At the MACE-MPA-0+D3(BJ) (machine-learned potential) level, LaAsO4 (space group I41/amd) shows a volume of 15.1 A^3/atom.